Simulation summary

When the Cu–Zr complex (Cu<sub>i</sub>–Zr<sub>Hf</sub>) in monoclinic HfO<sub>2</sub> (charge 0, spin 1/2, about C1 symmetry, nucleus: Cu with 3 O at 1.95 to 2.19 Å, 1 Zr at 2.55 Å and 3 Hf at 2.63 to 2.74 Å, part of the defect, 2.55 Å from the atom with the most spin) is calculated with HSE06 (remark: transition-metal guests' couplings missed their lab check; this charge is never the stable one), the isotropic ⁶³Cu hyperfine coupling a is 1834 MHz and the axial ⁶³Cu hyperfine coupling b (A∥ = a + 2b) is 41.9 MHz.